| Compound | Space group | Functional | Result |
|---|---|---|---|
| Br1 Ge1 I2 Rb1 | Cm, no. 8 | r2SCAN+rVV10 | average QTAIM atomic volume of Rb 33.5 Å³; average QTAIM atomic volume of Ge 18.4 Å³; average QTAIM atomic volume of I 50.4 Å³; average QTAIM atomic volume of Br 40.5 Å³ |
| Ga1 Pt2 Rh1 | Fmmm, no. 69 | r2SCAN meta-GGA | average QTAIM atomic volume of Pt 17.0 Å³; average QTAIM atomic volume of Rh 14.4 Å³; average QTAIM atomic volume of Ga 10.0 Å³ |
| Cs2 Hf1 Pu2 Se6 | C2/m, no. 12 | r2SCAN+rVV10 | average QTAIM atomic volume of Cs 38.4 Å³; average QTAIM atomic volume of Pu 21.6 Å³; average QTAIM atomic volume of Hf 13.5 Å³; average QTAIM atomic volume of Se 37.0 Å³ |
| Cu1 Mo2 O8 Y1 | P1, no. 1 | r2SCAN meta-GGA | average QTAIM atomic volume of Y 12.7 Å³; average QTAIM atomic volume of Cu 13.0 Å³; average QTAIM atomic volume of Mo 9.0 Å³; average QTAIM atomic volume of O 13.5 Å³ |